Relaxed structures from a DFT study of Co on Mg's site in MgZn7Se8 (F-43m)

They can include metastable forms and reference structures, such as a clean host or a free molecule. Learned potentials proposed many of the starting structures, and made any amorphous part.

A periodic cell (CoMg3Se32Zn28, charge +1, net moment 4 μB), relaxed in HSE06:
64
Lattice="0 11.4043 0 -11.4043 0 0 0 0 11.4043" pbc="T T T"
Zn -2.85 2.851 0.038
Mg -5.696 5.705 0.001
Zn -8.553 8.545 0.037
Se -10.016 1.397 1.388
Se -4.269 1.414 1.421
Se -7.169 4.232 1.445
Se -1.414 4.274 1.422
Se -9.986 7.13 1.424
Se -4.229 7.172 1.446
Se -7.128 9.986 1.419
Se -1.369 10.016 1.367
Zn -2.835 0.018 2.845
Zn -5.702 2.85 2.847
Zn -11.389 8.556 2.849
Zn -0.024 2.842 2.856
Zn -8.55 5.697 2.851
Zn -2.85 5.702 2.85
Zn -5.699 8.547 2.851
Zn -8.564 11.365 2.853
Se -7.173 1.451 4.223
Se -9.951 4.236 4.229
Se -1.448 7.166 4.231
Se -4.227 9.953 4.224
Se -1.428 1.425 4.282
Se -4.271 4.276 4.269
Se -7.123 7.13 4.272
Se -9.979 9.97 4.283
Zn -8.55 2.856 5.697
Zn -2.851 2.857 5.708
Mg -11.401 5.707 5.696
Zn -5.698 5.7 5.699
Zn -8.546 8.545 5.71
Zn -2.855 8.542 5.692
Mg -5.695 11.398 5.697
Zn 0 11.401 5.701
Se -9.973 1.426 7.116
Se -7.123 4.278 7.127
Se -4.275 7.13 7.125
Se -1.424 9.973 7.114
Se -4.227 1.452 7.176
Se -1.449 4.245 7.165
Se -9.951 7.166 7.169
Se -7.165 9.956 7.173
Zn -11.378 2.854 8.538
Zn -2.848 5.702 8.549
Zn -0.022 8.554 8.549
Zn -8.565 0.018 8.554
Zn -5.703 2.85 8.554
Zn -8.553 5.7 8.55
Zn -5.701 8.551 8.551
Zn -2.839 11.366 8.551
Se -4.226 4.233 9.947
Se -7.169 7.172 9.948
Se -7.129 1.415 9.974
Se -1.385 1.412 9.999
Se -9.985 4.275 9.975
Se -1.415 7.132 9.975
Se -10.02 10.003 10.02
Se -4.269 9.986 9.979
Co -11.402 0.011 11.393
Zn -8.556 2.848 11.371
Zn 0 5.702 11.401
Zn -2.847 8.548 11.372
Zn -5.702 11.402 11.4

A periodic cell (CoMg3Se32Zn28, net moment 3 μB), relaxed in HSE06:
64
Lattice="0 11.4043 0 -11.4043 0 0 0 0 11.4043" pbc="T T T"
Zn -8.566 2.834 0
Zn -2.835 2.832 0
Zn -8.569 8.566 -0.001
Zn -2.831 8.57 -0.001
Se -9.992 1.408 1.406
Se -4.271 1.424 1.423
Se -7.159 4.243 1.445
Se -1.424 4.274 1.422
Se -9.975 7.13 1.422
Se -4.236 7.167 1.448
Se -7.127 9.977 1.421
Se -1.399 10.001 1.397
Zn -5.705 2.849 2.848
Zn -0.002 2.833 2.834
Zn -8.552 5.697 2.848
Zn -2.85 5.703 2.849
Zn -5.7 8.55 2.85
Zn 0 8.569 2.83
Zn -8.568 11.399 2.834
Zn -2.831 11.4 2.83
Se -7.163 1.45 4.236
Se -9.951 4.238 4.235
Se -1.449 7.167 4.235
Se -4.234 9.951 4.233
Se -1.424 1.424 4.27
Se -4.272 4.275 4.271
Se -7.125 7.127 4.274
Se -9.978 9.977 4.27
Zn -8.554 2.847 5.699
Zn -2.848 2.849 5.704
Mg -11.4 5.706 5.695
Zn -5.702 5.697 5.7
Zn -8.552 8.552 5.703
Zn -2.851 8.55 5.699
Mg -5.696 11.403 5.695
Zn 0.001 11.401 5.702
Se -9.975 1.425 7.127
Se -7.126 4.276 7.126
Se -4.275 7.127 7.123
Se -1.422 9.977 7.127
Se -4.237 1.45 7.162
Se -1.446 4.243 7.159
Se -9.95 7.165 7.162
Se -7.159 9.954 7.158
Zn -5.7 2.847 8.553
Zn -0.001 2.835 8.565
Zn -8.554 5.702 8.553
Zn -2.849 5.698 8.55
Zn -5.704 8.552 8.551
Zn 0 8.566 8.568
Zn -8.567 11.398 8.566
Zn -2.835 11.399 8.567
Se -4.235 4.238 9.949
Se -7.162 7.165 9.95
Se -7.128 1.424 9.973
Se -1.406 1.407 9.992
Se -9.976 4.274 9.975
Se -1.423 7.13 9.975
Se -9.996 9.996 9.995
Se -4.271 9.978 9.976
Co -11.397 0.007 11.397
Mg -5.696 5.706 11.398
Zn 0.001 5.701 11.402
Zn -5.702 11.401 11.402

A periodic cell (CoMg3Se32Zn28, charge -1, net moment 2 μB), relaxed in HSE06:
64
Lattice="0 11.4043 0 -11.4043 0 0 0 0 11.4043" pbc="T T T"
Zn -8.584 2.817 0.018
Zn -2.84 8.561 0.013
Co -0.08 11.322 0.076
Se -10.01 1.389 1.349
Se -4.261 1.436 1.417
Se -7.156 4.246 1.442
Se -1.422 4.271 1.421
Se -9.965 7.14 1.415
Se -4.256 7.147 1.448
Se -7.131 9.979 1.418
Se -1.462 9.938 1.463
Zn -8.597 0.041 2.791
Zn -11.359 2.803 2.791
Zn -5.702 2.847 2.839
Zn -8.555 5.7 2.84
Zn -2.845 5.697 2.844
Zn -5.707 8.556 2.844
Zn -0.013 8.561 2.84
Zn -2.842 11.387 2.841
Se -7.163 1.45 4.233
Se -9.951 4.239 4.232
Se -1.418 1.435 4.261
Se -4.271 4.273 4.27
Se -7.127 7.129 4.272
Se -1.449 7.147 4.256
Se -9.966 9.984 4.262
Se -4.256 9.951 4.255
Zn -11.401 0 5.697
Mg -5.704 0.01 5.703
Zn -8.555 2.847 5.694
Zn -2.84 2.847 5.701
Mg -11.39 5.698 5.702
Zn -5.699 5.7 5.699
Zn -8.554 8.56 5.7
Zn -2.845 8.556 5.705
Se -9.971 1.428 7.121
Se -7.122 4.28 7.12
Se -4.273 7.129 7.126
Se -1.419 9.979 7.13
Se -4.234 1.45 7.161
Se -1.443 4.248 7.155
Se -9.951 7.167 7.16
Se -7.154 9.957 7.153
Zn -2.792 0.042 8.595
Zn -5.695 2.847 8.554
Zn -0.018 2.818 8.582
Zn -8.552 5.708 8.553
Zn -2.841 5.701 8.553
Zn -11.357 8.609 8.597
Zn -5.701 8.56 8.553
Zn -8.583 11.381 8.582
Se -4.233 4.239 9.95
Se -7.121 1.428 9.97
Se -1.35 1.39 10.007
Se -9.971 4.281 9.97
Se -1.417 7.14 9.964
Se -7.16 7.168 9.951
Se -4.262 9.984 9.965
Se -10.01 10.053 10.009
Zn -5.697 0 11.4
Zn -2.792 2.804 11.357
Zn -11.401 5.705 11.4
Mg -5.704 5.697 11.389
Zn -8.598 8.609 11.356

A periodic cell (CoMg3Se32Zn28, charge +3), relaxed in HSE06:
64
Lattice="0 11.4043 0 -11.4043 0 0 0 0 11.4043" pbc="T T T"
Mg -5.702 5.704 0.006
Zn -2.89 2.865 0.078
Zn -8.54 8.515 0.078
Se -1.251 10.155 1.236
Se -10.115 1.29 1.32
Se -4.3 1.416 1.41
Se -7.196 4.209 1.438
Se -1.429 4.275 1.415
Se -9.989 7.105 1.41
Se -4.203 7.202 1.434
Se -7.13 9.976 1.415
Zn -2.865 0.089 2.85
Zn -5.722 2.857 2.859
Zn -0.092 2.868 2.876
Zn -8.549 5.683 2.859
Zn -2.871 5.711 2.855
Zn -11.316 8.54 2.851
Zn -5.694 8.534 2.855
Zn -8.537 11.313 2.876
Se -7.199 1.445 4.215
Se -9.96 4.207 4.214
Se -1.449 7.2 4.189
Se -4.205 9.956 4.189
Se -1.425 1.419 4.285
Se -4.28 4.273 4.266
Se -7.133 7.125 4.267
Se -9.987 9.98 4.285
Zn -8.56 2.846 5.704
Zn -2.874 2.857 5.708
Zn -5.713 5.692 5.699
Mg -0.022 5.703 5.689
Zn -8.548 8.531 5.708
Zn -2.872 8.534 5.679
Mg -5.703 11.383 5.689
Zn -0.008 11.398 5.703
Se -9.995 1.411 7.12
Se -7.136 4.27 7.121
Se -4.28 7.125 7.12
Se -1.43 9.976 7.114
Se -4.228 1.446 7.186
Se -1.452 4.206 7.184
Se -9.96 7.177 7.186
Se -7.199 9.953 7.184
Zn -8.555 0.06 8.539
Zn -5.72 2.846 8.544
Zn -11.346 2.85 8.539
Zn -8.559 5.685 8.545
Zn -2.875 5.681 8.535
Zn -5.724 8.531 8.535
Zn -0.094 8.515 8.522
Zn -2.891 11.312 8.523
Se -4.228 4.204 9.946
Se -7.202 7.177 9.946
Se -7.136 1.412 9.98
Se -9.994 4.269 9.98
Se -1.425 7.107 9.974
Se -4.298 9.98 9.974
Se -1.326 1.281 10.104
Se -10.125 10.079 10.104
Zn -8.552 2.853 11.333
Zn -2.862 8.543 11.304
Co -11.371 0.035 11.364
Zn -0.008 5.685 11.397
Zn -5.72 11.397 11.397

A periodic cell (CoMg3Se32Zn28, charge +3), relaxed in HSE06:
64
Lattice="0 11.4043 0 -11.4043 0 0 0 0 11.4043" pbc="T T T"
Zn -2.854 2.833 0.015
Zn -0.011 5.693 0
Zn -8.572 8.551 0.015
Zn -5.712 11.394 0
Se -10.003 1.403 1.377
Se -4.282 1.422 1.414
Se -7.175 4.231 1.441
Se -1.43 4.273 1.412
Se -9.983 7.123 1.414
Se -7.132 9.976 1.412
Se -1.387 10.018 1.386
Se -4.226 7.18 1.456
Zn -5.717 2.837 2.848
Zn -0.035 2.83 2.83
Zn -8.569 5.688 2.848
Zn -0.009 8.55 2.825
Zn -8.575 11.371 2.83
Zn -2.855 11.397 2.825
Zn -2.864 5.687 2.851
Zn -5.718 8.541 2.852
Se -7.189 1.449 4.213
Se -9.956 4.216 4.213
Se -1.458 7.174 4.219
Se -4.232 9.947 4.219
Se -1.431 1.421 4.265
Se -4.283 4.268 4.265
Se -7.137 7.123 4.265
Se -9.984 9.975 4.265
Zn -8.568 2.838 5.694
Zn -2.866 2.845 5.711
Zn -5.717 5.688 5.7
Mg -0.007 5.696 5.691
Zn -8.561 8.539 5.71
Zn -2.873 8.533 5.69
Mg -5.71 11.398 5.692
Zn -0.021 11.385 5.695
Se -9.982 1.423 7.121
Se -7.135 4.271 7.12
Se -4.281 7.125 7.124
Se -1.427 9.978 7.124
Se -4.233 1.448 7.168
Se -1.455 4.23 7.161
Se -9.958 7.173 7.168
Se -7.176 9.95 7.161
Zn -5.709 2.84 8.551
Zn -0.011 2.831 8.564
Zn -8.566 5.697 8.55
Zn -2.862 5.689 8.551
Zn -5.716 8.543 8.551
Zn -0.019 8.555 8.571
Zn -8.575 11.394 8.564
Zn -2.851 11.386 8.571
Se -4.23 4.225 9.941
Se -7.18 7.175 9.941
Se -7.128 1.423 9.967
Se -1.397 1.409 10.002
Se -9.982 4.277 9.967
Se -1.424 7.129 9.976
Se -9.997 10.008 10.002
Se -4.277 9.981 9.976
Zn -8.574 2.831 11.38
Mg -5.707 5.699 11.397
Zn -2.851 8.555 11.392
Co -0.005 11.4 11.388

A periodic cell (CoMg3Se32Zn28, charge +2, net moment 5 μB), relaxed in HSE06 with forces of up to 0.13 eV/Å left:
64
Lattice="0 11.4043 0 -11.4043 0 0 0 0 11.4043" pbc="T T T"
Zn -8.574 2.826 0.008
Zn -0.006 5.697 0.003
Zn -2.836 8.565 0.003
Zn -5.704 11.394 0.004
Se -9.986 1.414 1.415
Se -4.268 1.427 1.421
Se -7.161 4.241 1.445
Se -1.423 4.274 1.419
Se -9.973 7.133 1.421
Se -4.23 7.172 1.449
Se -7.127 9.976 1.419
Se -1.405 9.995 1.409
Zn -8.57 0.003 2.831
Zn -11.397 2.83 2.831
Zn -2.849 5.697 2.849
Zn -5.704 8.551 2.85
Zn -0.002 8.562 2.836
Zn -2.838 11.398 2.835
Zn -5.71 2.845 2.851
Zn -8.555 5.691 2.852
Se -7.163 1.452 4.231
Se -9.949 4.238 4.23
Se -1.45 7.172 4.231
Se -4.229 9.951 4.23
Se -1.421 1.424 4.264
Se -4.267 4.275 4.267
Se -7.125 7.134 4.269
Se -9.976 9.98 4.264
Mg -5.701 0 5.699
Zn -8.553 2.848 5.697
Zn -2.85 2.844 5.708
Mg -11.399 5.701 5.699
Zn -5.699 5.701 5.697
Zn -8.557 8.55 5.708
Zn -2.848 8.553 5.705
Zn -0.006 11.395 5.703
Se -9.971 1.428 7.127
Se -7.124 4.278 7.123
Se -4.269 7.133 7.122
Se -1.419 9.98 7.131
Se -4.232 1.451 7.16
Se -1.446 4.242 7.159
Se -9.95 7.17 7.16
Se -7.16 9.955 7.159
Zn -2.834 0.004 8.571
Zn -0.009 2.828 8.572
Zn -5.696 2.85 8.55
Zn -8.551 5.705 8.55
Zn -2.854 5.69 8.553
Zn -5.711 8.547 8.553
Zn -11.396 8.567 8.573
Zn -8.573 11.391 8.573
Se -7.124 1.43 9.969
Se -1.408 1.411 9.983
Se -4.231 4.239 9.95
Se -9.969 4.277 9.97
Se -1.424 7.133 9.973
Se -7.162 7.17 9.95
Se -9.991 9.994 9.985
Se -4.268 9.977 9.974
Co -11.4 0.004 11.402
Zn -2.831 2.826 11.393
Mg -5.7 5.702 11.399
Zn -8.575 8.57 11.393

A periodic cell (CoMg3Se32Zn28, charge +3), relaxed in DD-RSH-CAM with forces of up to 0.16 eV/Å left:
64
Lattice="0 11.4043 0 -11.4043 0 0 0 0 11.4043" pbc="T T T"
Zn -8.588 2.822 0.001
Zn -2.88 2.845 0.03
Mg -5.693 5.713 0.008
Zn -8.558 8.523 0.037
Zn -5.727 11.393 0
Se -1.275 10.128 1.262
Se -10.053 1.359 1.433
Se -4.302 1.427 1.417
Se -7.17 4.235 1.436
Se -1.438 4.269 1.42
Se -9.98 7.098 1.416
Se -4.192 7.214 1.418
Se -7.137 9.972 1.424
Zn -2.812 0.052 2.796
Zn -2.858 5.72 2.844
Zn -5.687 8.546 2.842
Zn -11.352 8.592 2.796
Zn -5.729 2.846 2.862
Zn -0.051 2.854 2.869
Zn -8.561 5.676 2.862
Zn -8.556 11.36 2.867
Se -7.175 1.44 4.245
Se -9.965 4.228 4.246
Se -1.432 7.211 4.18
Se -4.194 9.973 4.18
Se -1.427 1.426 4.289
Se -4.272 4.282 4.262
Se -7.124 7.131 4.261
Se -9.976 9.974 4.287
Zn -8.577 2.829 5.712
Zn -2.876 2.843 5.712
Zn -5.717 5.688 5.7
Mg -0.024 5.712 5.68
Zn -8.558 8.529 5.714
Zn -2.86 8.546 5.671
Mg -5.694 11.38 5.68
Zn -0.012 11.387 5.708
Se -9.999 1.403 7.145
Se -7.137 4.268 7.123
Se -4.275 7.132 7.111
Se -1.434 9.968 7.12
Se -4.255 1.441 7.166
Se -1.448 4.23 7.16
Se -9.965 7.151 7.165
Se -7.175 9.957 7.162
Zn -2.879 5.673 8.541
Zn -5.73 8.528 8.545
Zn -0.048 8.524 8.542
Zn -2.883 11.353 8.537
Zn -5.73 2.829 8.557
Zn -0.016 2.812 8.572
Zn -8.575 5.677 8.558
Zn -8.59 11.39 8.577
Se -1.441 1.344 10.038
Se -7.159 1.409 9.988
Se -10 4.247 9.983
Se -4.257 4.226 9.951
Se -1.433 7.102 9.963
Se -7.182 7.151 9.951
Se -10.061 9.966 10.045
Se -4.305 9.977 9.965
Co -11.331 0.075 11.325
Zn -2.811 8.596 11.337
Zn -0.017 5.678 11.399

A periodic cell (CoMg3Se32Zn28, charge +2, net moment 5 μB), relaxed in DD-RSH-CAM:
64
Lattice="0 11.4043 0 -11.4043 0 0 0 0 11.4043" pbc="T T T"
Zn -8.564 2.837 0.006
Zn -0.006 5.696 0.004
Zn -2.843 8.558 0.004
Zn -5.704 11.394 0.004
Se -9.972 1.429 1.419
Se -4.269 1.427 1.419
Se -7.15 4.25 1.441
Se -1.419 4.273 1.42
Se -9.974 7.131 1.419
Se -4.24 7.16 1.447
Se -7.128 9.982 1.42
Se -1.423 9.978 1.421
Zn -8.566 0.004 2.838
Zn -11.396 2.835 2.838
Zn -5.708 2.844 2.85
Zn -2.849 5.696 2.848
Zn -5.704 8.552 2.849
Zn -0.005 8.559 2.841
Zn -2.842 11.396 2.842
Zn -8.556 5.692 2.85
Se -7.155 1.45 4.24
Se -9.952 4.246 4.241
Se -1.446 7.16 4.239
Se -4.24 9.955 4.24
Se -1.42 1.428 4.269
Se -4.27 4.276 4.269
Se -7.125 7.13 4.269
Se -9.972 9.98 4.269
Mg -5.699 0.003 5.698
Zn -8.553 2.848 5.699
Zn -2.852 2.845 5.707
Mg -11.398 5.703 5.698
Zn -5.702 5.699 5.7
Zn -8.556 8.549 5.707
Zn -2.85 8.551 5.703
Zn -0.005 11.395 5.703
Se -9.973 1.428 7.122
Se -7.122 4.278 7.121
Se -4.27 7.13 7.124
Se -1.421 9.98 7.126
Se -4.24 1.45 7.155
Se -1.441 4.249 7.15
Se -9.951 7.161 7.156
Se -7.152 9.96 7.151
Zn -2.839 0.004 8.565
Zn -5.701 2.848 8.552
Zn -0.007 2.835 8.564
Zn -8.553 5.7 8.552
Zn -2.852 5.692 8.554
Zn -5.708 8.549 8.554
Zn -11.398 8.562 8.565
Zn -8.566 11.395 8.565
Se -4.241 4.246 9.949
Se -7.156 7.16 9.95
Se -7.124 1.427 9.973
Se -1.423 1.43 9.974
Se -9.974 4.277 9.973
Se -1.42 7.132 9.972
Se -9.972 9.979 9.974
Se -4.269 9.981 9.972
Co -11.401 0.001 11.399
Zn -2.841 2.836 11.396
Mg -5.698 5.704 11.397
Zn -8.565 8.561 11.397

A periodic cell (CoMg3Se32Zn28, charge +1, net moment 4 μB), relaxed in DD-RSH-CAM:
64
Lattice="0 11.4043 0 -11.4043 0 0 0 0 11.4043" pbc="T T T"
Zn -8.568 2.833 0.001
Zn -2.84 8.561 -0.001
Se -9.977 1.425 1.43
Se -4.27 1.429 1.422
Se -7.151 4.249 1.442
Se -1.421 4.276 1.423
Se -9.972 7.131 1.423
Se -4.239 7.162 1.448
Se -7.125 9.98 1.424
Se -1.417 9.984 1.428
Zn -8.564 0 2.838
Zn -11.401 2.837 2.838
Zn -5.709 2.845 2.846
Zn -8.556 5.691 2.846
Zn -2.85 5.697 2.846
Zn -5.704 8.55 2.847
Zn -0.004 8.558 2.835
Zn -2.843 11.396 2.836
Se -7.155 1.451 4.245
Se -9.95 4.246 4.246
Se -1.445 7.16 4.244
Se -4.241 9.956 4.244
Se -1.418 1.425 4.271
Se -4.271 4.276 4.275
Se -7.125 7.13 4.274
Se -9.976 9.983 4.271
Mg -5.697 0.003 5.695
Zn -8.556 2.845 5.699
Zn -2.85 2.844 5.7
Mg -11.398 5.704 5.694
Zn -5.704 5.697 5.698
Zn -8.556 8.55 5.7
Zn -2.85 8.551 5.697
Zn -0.006 11.394 5.698
Se -9.977 1.425 7.13
Se -7.123 4.277 7.126
Se -4.269 7.131 7.126
Se -1.419 9.982 7.132
Se -4.241 1.452 7.156
Se -1.442 4.252 7.151
Se -9.949 7.16 7.157
Se -7.149 9.96 7.152
Zn -5.707 8.55 8.55
Zn -2.843 -0.001 8.559
Zn -5.701 2.847 8.551
Zn -0.005 2.84 8.557
Zn -8.554 5.7 8.551
Zn -2.851 5.694 8.55
Zn -11.402 8.558 8.559
Zn -8.562 11.396 8.558
Se -7.123 1.429 9.979
Se -1.42 1.426 9.967
Se -4.24 4.247 9.956
Se -9.972 4.278 9.978
Se -1.422 7.131 9.979
Se -7.155 7.162 9.956
Se -9.975 9.981 9.967
Se -4.27 9.979 9.978
Co -11.399 0.002 11.395
Zn -2.838 2.834 11.399
Mg -5.698 5.704 11.399
Zn -0.004 5.696 11.4
Zn -8.567 8.563 11.4
Zn -5.705 11.396 11.4

A periodic cell (CoMg3Se32Zn28, net moment 3 μB), relaxed in DD-RSH-CAM:
64
Lattice="0 11.4043 0 -11.4043 0 0 0 0 11.4043" pbc="T T T"
Zn -8.56 2.841 -0.001
Zn -2.841 2.838 0
Zn -8.563 8.561 0
Se -9.976 1.426 1.421
Se -4.273 1.423 1.421
Se -7.151 4.249 1.44
Se -1.422 4.274 1.422
Se -9.977 7.128 1.422
Se -4.242 7.158 1.444
Se -7.128 9.979 1.422
Se -1.418 9.983 1.417
Zn -5.703 2.848 2.846
Zn 0 2.838 2.84
Zn -8.552 5.697 2.846
Zn -2.849 5.7 2.849
Zn -5.701 8.551 2.848
Zn 0.001 8.564 2.837
Zn -8.563 11.401 2.84
Zn -2.838 11.402 2.837
Se -7.156 1.447 4.243
Se -9.954 4.245 4.243
Se -1.445 7.158 4.241
Se -4.243 9.956 4.241
Se -1.422 1.424 4.272
Se -4.274 4.274 4.272
Se -7.127 7.127 4.272
Se -9.977 9.978 4.272
Mg -5.696 0.002 5.695
Zn -8.555 2.846 5.7
Zn -2.847 2.848 5.702
Mg -11.398 5.706 5.695
Zn -5.702 5.699 5.7
Zn -8.552 8.553 5.702
Zn -2.849 8.551 5.699
Zn 0.001 11.401 5.701
Se -9.978 1.423 7.126
Se -1.441 4.249 7.15
Se -7.127 4.274 7.125
Se -4.273 7.127 7.126
Se -1.423 9.978 7.127
Se -4.243 1.447 7.155
Se -9.954 7.158 7.156
Se -7.152 9.96 7.151
Zn -5.701 2.846 8.553
Zn 0 2.841 8.559
Zn -8.554 5.699 8.553
Zn -2.847 5.697 8.551
Zn -5.703 8.553 8.551
Zn -0.001 8.561 8.563
Zn -8.56 11.402 8.559
Zn -2.84 11.401 8.563
Se -7.127 1.424 9.977
Se -1.422 1.426 9.975
Se -4.244 4.245 9.953
Se -9.977 4.274 9.977
Se -1.423 7.128 9.976
Se -7.157 7.158 9.953
Se -9.976 9.979 9.975
Se -4.273 9.978 9.976
Co -11.398 0.004 11.397
Mg -5.696 5.706 11.397
Zn 0.001 5.7 11.402
Zn -2.837 8.564 11.403
Zn -5.702 11.401 11.402

A periodic cell (CoMg3Se32Zn28, charge -1, net moment 2 μB), relaxed in DD-RSH-CAM:
64
Lattice="0 11.4043 0 -11.4043 0 0 0 0 11.4043" pbc="T T T"
Zn -8.578 2.823 0.017
Zn -2.847 8.554 0.014
Co -0.077 11.325 0.073
Se -9.99 1.409 1.375
Se -4.263 1.438 1.419
Se -7.147 4.255 1.436
Se -1.424 4.273 1.423
Se -9.963 7.138 1.418
Se -4.267 7.136 1.445
Se -7.129 9.976 1.421
Se -1.477 9.924 1.477
Zn -8.587 0.04 2.801
Zn -11.36 2.813 2.8
Zn -5.703 2.849 2.841
Zn -8.553 5.699 2.841
Zn -2.847 5.698 2.846
Zn -5.706 8.554 2.846
Zn -0.013 8.553 2.847
Zn -2.849 11.386 2.848
Se -7.153 1.447 4.243
Se -9.954 4.249 4.242
Se -1.421 1.437 4.263
Se -4.272 4.273 4.271
Se -7.127 7.127 4.273
Se -1.446 7.137 4.266
Se -9.964 9.981 4.264
Se -4.267 9.954 4.266
Zn -11.401 0 5.697
Mg -5.704 0.011 5.703
Zn -8.552 2.85 5.693
Zn -2.842 2.849 5.702
Mg -11.389 5.698 5.702
Zn -5.699 5.7 5.699
Zn -8.551 8.558 5.701
Zn -2.848 8.554 5.705
Se -9.969 1.431 7.118
Se -7.122 4.28 7.121
Se -1.437 4.256 7.146
Se -4.274 7.128 7.126
Se -7.145 9.963 7.144
Se -1.422 9.976 7.128
Se -4.244 1.447 7.152
Se -9.954 7.157 7.15
Zn -8.549 5.709 8.55
Zn -2.801 0.041 8.586
Zn -5.694 2.85 8.551
Zn -0.017 2.825 8.576
Zn -2.842 5.7 8.551
Zn -11.358 8.6 8.587
Zn -5.701 8.559 8.551
Zn -8.576 11.382 8.576
Se -7.119 1.43 9.968
Se -1.376 1.41 9.988
Se -4.244 4.249 9.953
Se -9.968 4.284 9.968
Se -1.419 7.138 9.962
Se -7.15 7.158 9.954
Se -9.991 10.027 9.989
Se -4.264 9.981 9.963
Zn -5.697 0 11.4
Zn -2.801 2.814 11.358
Zn -11.4 5.705 11.399
Mg -5.703 5.698 11.388
Zn -8.588 8.6 11.357

A periodic cell (CoMg3Se32Zn28, charge +3, net moment 2 μB), relaxed in DD-RSH-CAM:
64
Lattice="0 11.4043 0 -11.4043 0 0 0 0 11.4043" pbc="T T T"
Zn -2.842 2.835 0.005
Zn -8.567 8.559 0.006
Zn -2.844 8.557 0.003
Se -9.974 1.427 1.421
Se -4.267 1.427 1.421
Se -7.154 4.247 1.44
Se -1.416 4.279 1.42
Se -9.974 7.134 1.421
Se -4.236 7.165 1.449
Se -7.122 9.985 1.421
Se -1.412 9.989 1.42
Zn -5.712 2.842 2.846
Zn -0.006 2.836 2.84
Zn -8.558 5.688 2.846
Zn -2.853 5.697 2.849
Zn -5.703 8.547 2.85
Zn -0.008 8.555 2.839
Zn -8.565 11.395 2.84
Zn -2.846 11.393 2.839
Se -7.158 1.453 4.239
Se -9.949 4.244 4.239
Se -1.444 7.162 4.24
Se -4.239 9.957 4.241
Se -1.417 1.427 4.269
Se -4.27 4.275 4.271
Se -7.126 7.131 4.271
Se -9.974 9.984 4.269
Mg -5.699 0 5.696
Zn -8.556 2.845 5.697
Zn -2.852 2.843 5.704
Mg -11.401 5.702 5.696
Zn -5.706 5.694 5.701
Zn -8.557 8.549 5.704
Zn -2.855 8.546 5.694
Zn -0.003 11.396 5.7
Se -9.972 1.429 7.127
Se -7.122 4.279 7.126
Se -4.268 7.133 7.129
Se -1.418 9.984 7.126
Se -4.235 1.455 7.16
Se -1.439 4.25 7.154
Se -9.946 7.167 7.16
Se -7.152 9.962 7.155
Zn -5.7 2.846 8.553
Zn -0.002 2.837 8.558
Zn -8.554 5.701 8.552
Zn -2.851 5.691 8.553
Zn -5.71 8.549 8.553
Zn -0.007 8.557 8.561
Zn -8.564 11.399 8.558
Zn -2.844 11.394 8.56
Se -7.123 1.432 9.974
Se -1.418 1.431 9.97
Se -4.234 4.245 9.953
Se -9.969 4.278 9.973
Se -1.419 7.135 9.979
Se -7.157 7.168 9.953
Se -9.971 9.984 9.97
Se -4.266 9.982 9.978
Zn -8.568 2.832 11.399
Mg -5.7 5.702 11.402
Zn -0.001 5.693 11.397
Co -11.403 11.403 11.396
Zn -5.707 11.398 11.398

A periodic cell (CoMg3Se32Zn28, charge +3, net moment 4 μB), relaxed in DD-RSH-CAM:
64
Lattice="0 11.4043 0 -11.4043 0 0 0 0 11.4043" pbc="T T T"
Zn -0.004 5.694 0.003
Zn -2.846 8.554 0.004
Zn -5.706 11.396 0.002
Se -9.968 1.433 1.422
Se -4.268 1.43 1.421
Se -7.152 4.248 1.443
Se -1.421 4.278 1.42
Se -9.971 7.133 1.421
Se -7.122 9.98 1.421
Se -1.418 9.984 1.42
Se -4.237 7.164 1.451
Zn -5.711 2.842 2.849
Zn -0.006 2.833 2.833
Zn -8.559 5.689 2.849
Zn -0.008 8.555 2.838
Zn -8.568 11.395 2.833
Zn -2.846 11.393 2.838
Zn -2.852 5.697 2.851
Zn -5.704 8.548 2.852
Se -7.158 1.45 4.236
Se -9.951 4.242 4.237
Se -1.444 7.164 4.242
Se -4.236 9.957 4.242
Se -1.418 1.427 4.268
Se -4.269 4.275 4.272
Se -7.126 7.131 4.272
Se -9.974 9.982 4.268
Mg -5.7 0.002 5.698
Zn -8.559 2.841 5.696
Zn -2.851 2.843 5.705
Mg -11.399 5.701 5.698
Zn -5.704 5.696 5.699
Zn -8.558 8.549 5.705
Zn -2.85 8.551 5.704
Zn -0.004 11.396 5.702
Se -9.973 1.429 7.127
Se -7.123 4.277 7.117
Se -4.267 7.134 7.125
Se -1.414 9.987 7.132
Se -4.234 1.454 7.159
Se -1.439 4.249 7.153
Se -9.947 7.167 7.16
Se -7.152 9.962 7.153
Zn -5.702 2.849 8.548
Zn -8.552 5.699 8.548
Zn -0.007 2.836 8.564
Zn -2.853 5.69 8.552
Zn -5.71 8.548 8.552
Zn 0.001 8.558 8.565
Zn -8.566 11.394 8.565
Zn -2.843 11.402 8.565
Se -4.24 4.249 9.949
Se -7.153 7.162 9.949
Se -7.12 1.431 9.972
Se -1.418 1.432 9.978
Se -9.97 4.28 9.972
Se -1.417 7.134 9.976
Se -9.97 9.984 9.978
Se -4.266 9.983 9.976
Co -11.402 -0.001 11.397
Zn -8.564 2.837 11.402
Zn -2.847 2.837 11.394
Mg -5.7 5.702 11.399
Zn -8.565 8.555 11.395
